Calculated properties

hybrid DFT (HSE06) run on CrAsO4 (Cmmm) finished: calculated bandgap = 3.08 eV
DFT (r2SCAN) run on HP-KB3O5 finished: calculated bandgap = 6.55 eV
hybrid DFT (HSE06) run on rubidium zinc phosphide RbZn4P3 (P4/mmm) finished: calculated bandgap = 0.98 eV
DFT (r2SCAN) run on intermetallic VW5Cr4 (P4/mmm) finished: calculated bandgap = 0.00 eV
hybrid DFT (HSE06) run on sodium manganese vanadium selenide Na3MnV2Se6 (C2/m) finished: calculated bandgap = 0.50 eV
hybrid DFT (HSE06) run on cesium magnesium indium chloride Cs2Mg2InCl7 (I4/mmm) finished: calculated bandgap = 5.08 eV
hybrid DFT (HSE06) run on potassium gadolinium cadmium telluride KGdCdTe3 (Cmcm) finished: calculated bandgap = 2.18 eV
hybrid DFT (HSE06) run on barium calcium zinc germanide BaCaZn2Ge2 (P-3m1) finished: calculated bandgap = 0.00 eV
hybrid DFT (HSE06) run on cesium mercury plutonium sulfide CsHgPuS3 (Cmcm) finished: calculated bandgap = 2.06 eV
hybrid DFT (HSE06) run on Ba2CdAs2 (Cmc21) finished: calculated bandgap = 1.07 eV
hybrid DFT (HSE06) run on gold scandium selenide AuSc4Se3 (P2/c) finished: calculated bandgap = 0.00 eV
hybrid DFT (HSE06) run on cesium potassium neptunium oxide CsK2NpO4 (C2/m) finished: calculated bandgap = 2.79 eV
hybrid DFT (HSE06) run on cesium potassium sodium antimonide CsK3Na2Sb2 (P3m1) finished: calculated bandgap = 0.96 eV
r2SCAN+rVV10 run on rubidium dysprosium thulium sulfide Rb3Dy2TmS6 (C2/m) (remark: 4f levels left out) finished: calculated bandgap = 2.61 eV
hybrid DFT (HSE06) run on Sr2Co2CP2 (C2/m) finished: calculated bandgap = 0.00 eV
DFT (r2SCAN) run on ZrV4Ru5 (P4/mmm) finished: calculated bandgap = 0.00 eV